compound	space group	system	functional	electron work function [eV]
Ge3Se4(010) surface	C2/m	3.7 Å film	r2SCAN+SOC	4.95
Sc6Au5Ga	Cmmm	(010) surface, 7.1 Å film	PBEsol	3.78
Al3CuSc2YGe2(010) surface	Amm2	17.7 Å film	r²SCAN	3.39
Sn3AuSb(001) surface	P21/c	17.8 Å film	r²SCAN	4.21
SnTaSe2(11-20) surface	P-6m2	5.1 Å film	PBEsol	4.64
Ti3MoC4	R-3m	(11-20) surface, 4.6 Å film	PBEsol	4.13
CuSrGe(110) surface	I41md	4.6 Å film	HSE06	2.61
Au3Ge2(100) surface	P-1	19.5 Å film	HSE06	4.66
FeSr2O3Br	P4/nmm	atomically thin sheet, 1 layer	LDA	5.28
PtPd2Ge2(100) surface	Cmc21	3.8 Å film	HSEsol	4.85
ZrBi	P213	(001) surface, 11.5 Å film	TASK	3.57
Nb4VC5	C2/m	(110) surface, 11.8 Å film	PBEsol	3.64